First-principles data

amorphous SiO2 after drying, with 1.4 free OH/nm² and exposed, strained Si centers, surface O atom (bonded to Si, and to Si of the adsorbate; 0.9 Å below the adsorbate-free surface's top heavy atom) beside reacted SiH2(NEt2)2 (split into C4H12NSi (on O) and C4H10N (on Si)), coverage 0.69 per nm² | HSE06 ΔSCF on r2SCAN+rVV10 geometries (remark: its lab check passed, but had no case like this; one small patch, and a learned potential made the glass; the surface is metastable, as it has a lower form; other products may be lower) | O 1s XPS peak position on a binding-energy scale zeroed at the adsorbate-free surface's vacuum level and calibrated with one measured line 537.80 eV | XPS chemical shift of O 1s from the substrate component -0.36 eV
clean α-Al2O3(0001), surface O atom (bonded to 5 Al; 2.2 Å below the adsorbate-free surface's top heavy atom; one of 3 alike) beside reacted Cl2 (split into Cl (on O) and Cl (on Al)), coverage 0.73 per nm² | PBEsol ΔSCF on r2SCAN+rVV10 geometries (remark: its lab check passed, but had no case like this; other products may be lower) | O 1s XPS peak position on a binding-energy scale zeroed at the adsorbate-free surface's vacuum level and calibrated with one measured line 535.89 eV | XPS chemical shift of O 1s from the substrate component 0.43 eV
amorphous HfO2 bearing 6.7 OH groups per square nanometer, O atom (bonded to C, and to Hf of the surface) of intact adsorbed benzaldehyde, coverage 0.84 per nm² | HSE06 ΔSCF on r2SCAN+rVV10 geometries (remark: its lab check passed, but had no case like this; one small patch, and a learned potential made the glass) | O 1s XPS peak position on a binding-energy scale zeroed at the adsorbate-free surface's vacuum level and calibrated with one measured line 537.12 eV | XPS chemical shift of O 1s from the substrate component 2.77 eV